H-covered Si(110), band of the bend of SiH bonded to Ge and two Si (2 modes per cell) at the reacting site after the step H* + H* → H2(g) (at two bonded surface atoms (Ge-H and Ge-H)), 1.3 nm² cell / PBEsol (remark: not checked against measurements; the product may have lower forms; rough, from few k-points) / sum of the two in-plane components of the infrared intensity per cell 510 km/mol
β-Si3N4(0001) with 6.0 NH2 and 6.0 NH per nm², band of the antisymmetric C-H stretch of CH3 bonded to N (the higher in wavenumber of 2 such; one mode per cell) at the reacting site after the step N-H* + Hf(NEtMe)4 → N-Hf(NEtMe)3* + HNEtMe, 1.5 nm² cell / rev-vdW-DF2 (remark: not checked against measurements; the product may have lower forms) / absolute IR intensity A per cell (E-field perpendicular to the surface) 0.0 km/mol
a-SiO2 terminated by OH at an areal density of 4.1 nm⁻², band of the Si-O stretch of OH bonded to Si (mixed with the motion of the slab's own bonds; the lower in wavenumber of 2 such; one mode per cell) at the reacting site after the step O-H* + SiMe2(NMe2)2 → O-SiMe(NMe2)2* + CH4, 1.5 nm² surface cell / rev-vdW-DF2 (remark: not checked against measurements; one small patch, and a learned potential made the glass; the product may have lower forms) / absolute IR intensity A per cell (E-field perpendicular to the surface) 4.7 km/mol
clean AlN(10-10), band of the bend of NH bonded to Al and N (one mode per cell) at the reacting site after the step N2H4(g) → N2H3* + H* (at two bonded surface atoms (bare Al and bare N)), 1.2 nm² surface cell / r2SCAN+rVV10 (remark: not checked against measurements; the product may have lower forms) / absolute IR intensity A per cell (E-field perpendicular to the surface) 1.9 km/mol
fully passivated Ge(100)-2×1 with one OH on each dimer atom along one side of the row and one H on each along the other, band of the C-H stretch of CH2 bonded to C and N (mixed with the symmetric C-H stretch of CH3 bonded to N; the lower in wavenumber of 2 such; one mode per cell) at the reacting site after the step O-H* + Hf(NEtMe)4 → O-Hf(NEtMe)3* + HNEtMe, 1.3 nm² surface cell / PBEsol (remark: not checked against measurements; the product may have lower forms; rough, from few k-points) / sum of the two in-plane components of the infrared intensity per cell 67 km/mol